Calculated properties

compound	symmetry	system	functional	remark	result	experimental value
(11-20) PtCoIr2 surface	R3m	8.1 Å film	HSE06	-	electronic density of states near the Fermi level (within about 0.2 eV) 0.510 states/eV per atom; spin polarization around the Fermi energy 11.19 %; maximum spin magnetic moment on a single atom 2.468 μ_B	-
(110) CdAg2SiS2Se2 surface	Fmm2	11.3 Å film	r2SCAN	-	electron affinity 4.7 eV	-
CoAu3Al6	P3m1	neutral Au vacancy (next to 8 Al and 3 Au), 40-atom cell, from the pure elements	HSE06	doubtful: it includes the strain energy of another functional's geometry	defect formation energy 1.3 eV	-
(100) Ba2SeTe surface	Pmmn	11.9 Å film	PBEsol	-	electron affinity 2.6 eV	-
RhTi2Si2	C2/m	-	r2SCAN	-	heat of formation -0.9 eV atom⁻¹	-
Pd2AlS3	Cm	-	PET-MAD-S 1.6 (machine-learned potential)	-	atomic volume 19 Å3/atom	-
CoNiCu4	Cm	(010) surface, 4.9 Å film	LDA	doubtful: it includes the strain energy of another functional's geometry	surface energy per unit area 2.8 J/m^2	-
2H-molybdenum(IV) sulfide	-	Pd replacing Mo, 1 in 18	r2SCAN+rVV10	-	calculated HOMO-LUMO gap 0.025 eV	-
Ge3Si7	I-4m2	-	vdW-DF3-opt2	-	calculated width of the largest electronic gap close to EF 0.395 eV; calculated HOMO-LUMO gap 0.395 eV	Si0.7Ge0.3 (alloy, amorphous): optical gap = 1.5 eV (film, hydrogenated (a-SiGe:H), Tauc plot)
MgSrLiSiN3	C2/m	-	LDA	doubtful: it includes the strain energy of another functional's geometry	heat of formation -1.2 eV atom⁻¹	-
(010) Al2In3PSb4 surface	Cm	8.8 Å film	MS-PBEl	-	electron affinity 3.8 eV	-
Al2Ga2NP3	Pm	Si replacing Al (site 1 of 4), 1 in 8	HSE06	-	calculated width of the largest electronic gap close to EF 1.353 eV; calculated HOMO-LUMO gap 0.000 eV	-
(001) HfCdF6 surface	Fm-3m	8.4 Å film	optPBE-vdW	-	IP 10.1 eV	-
Zn2SiO4-V	Imma	Au substituting for Si, 1 in 4	r2SCAN+rVV10	-	net magnetic moment of the simulation cell (spin only) 1 μ_B; maximum spin magnetic moment on a single atom 0.281 μ_B	-
Sn4ZrS6Se4	P3m1	N replacing S (site 4 of 6), 1 in 18	r2SCAN+D3(BJ)	-	a 3.713 Å; cell length c 30.08 Å; average bond length at the dopant site (3 nearest neighbors) 2.224 Å; lattice volume change on a per-atom basis -0.916 %	-
(001) RhIr2 surface	Immm	8.1 Å film	r2SCAN+SOC	doubtful: it includes the strain energy of another functional's geometry	surface energy per unit area 3.3 J/m^2	-
PbB2Se4	I422	-	LDA	-	atomic volume 21 Å3/atom	-
(100) AlGa3InP5 surface	Imm2	7.8 Å film	HSE06	-	IP 5.8 eV	-
PdCo2Fe2Ni2	Pm	-	HSE06	-	electronic density of states near the Fermi level (within about 0.4 eV) 0.358 states/eV per atom; spin polarization around the Fermi energy -39.52 %; maximum spin magnetic moment on a single atom 3.250 μ_B	-
WCr3Mn2B8	C2	-	PET-OMat-S (machine-learned potential)	-	incompressibility 267 GPa	-
Y6GaBi2	P-62m	-	r2SCAN	-	a 8.348 Å; cell length c 4.312 Å	-
Ta2FeBa3O9	P-3m1	neutral O monovacancy (next to 1 Fe and 1 Ta), 30-atom cell, from the pure elements	BEEF-vdW	doubtful: it includes the strain energy of another functional's geometry	defect formation energy 5.8 eV	-
FeCaO2Cl	C2/m	Na replacing Ca, 1 in 6	r2SCAN	not the ground state	net magnetic moment of the simulation cell (spin only) 29 μ_B; maximum spin magnetic moment on a single atom 3.923 μ_B	-
SnCa2S3O	Pmc21	-	LDA	doubtful: it includes the strain energy of another functional's geometry	heat of formation -1.8 eV atom⁻¹	-